When CaFe2Si2 (I4/mmm) is calculated with r²SCAN, the density of electronic states at ε_F is 0.37 per eV per atom.

When Sr2PdAgN (P4/mmm) is calculated with r²SCAN, the density of electronic states at ε_F is 0.35 per eV per atom.

We ran r²SCAN on LaPtSi3 (I4mm) and found that its density of electronic states at ε_F is 0.25 per eV per atom.

We ran r²SCAN on Hf2Zr3NbN6 (C2/m) and found that its density of electronic states at ε_F is 0.31 per eV per atom.

We ran r²SCAN on Hf4Cr2In5 (P2/m) and found that its density of electronic states at ε_F is 0.35 per eV per atom.

We ran r²SCAN on MgCu4Al (F-43m) and found that its density of electronic states at ε_F is 0.44 per eV per atom.

When Co3SnTe5 (P2/m) is calculated with r²SCAN, the density of electronic states at ε_F is 0.33 per eV per atom.

We ran r²SCAN on Nb2VIr (P42/mmc) and found that its density of electronic states at ε_F is 0.68 per eV per atom.

When CoMnN2 (I-42d) is calculated with r²SCAN, the density of electronic states at ε_F is 0.27 per eV per atom.

We ran r²SCAN on LaPdAlSi2 (I-4m2) and found that its density of electronic states at ε_F is 0.24 per eV per atom.

When ScTaFe2 (P4/mmm) is calculated with r²SCAN, the density of electronic states at ε_F is 0.31 per eV per atom.

We ran r²SCAN on Sc2RhIr (P4/mmm) and found that its density of electronic states at ε_F is 0.26 per eV per atom.

When Y4PTe2Se (P2/m) is calculated with r²SCAN+rVV10, the density of electronic states at ε_F is 0.37 per eV per atom.

When Pd7InTe2 (I4/mmm) is calculated with r²SCAN, the density of electronic states at ε_F is 0.46 per eV per atom.

When MnPd2Au2 (C2/m) is calculated with r²SCAN, the density of electronic states at ε_F is 0.33 per eV per atom.

We ran r²SCAN on Ni3Rh2Pt4 (C2/m) and found that its density of electronic states at ε_F is 0.99 per eV per atom.

When ScMg2Hf (P4mm) is calculated with r²SCAN, the density of electronic states at ε_F is 0.37 per eV per atom.

We ran r²SCAN on La6Ru2Pd (C2/m) and found that its density of electronic states at ε_F is 0.96 per eV per atom.

We ran r²SCAN on Y4Ru3In (P4/mmm) and found that its density of electronic states at ε_F is 0.54 per eV per atom.

When Pt2ZnAl3 (Pmc21) is calculated with r²SCAN, the density of electronic states at ε_F is 0.17 per eV per atom.

We ran r²SCAN on CrNi12Zn3 (P4/mmm) and found that its density of electronic states at ε_F is 0.78 per eV per atom.

We ran r²SCAN+rVV10 on Bi7Sb5 (Cm) and found that its density of electronic states at ε_F is 0.016 per eV per atom.

We ran r²SCAN on Ba2Au2Sn3 (Cmcm) and found that its density of electronic states at ε_F is 0.36 per eV per atom.

We ran r²SCAN on Y3ZrPd12 (P4/mmm) and found that its density of electronic states at ε_F is 0.25 per eV per atom.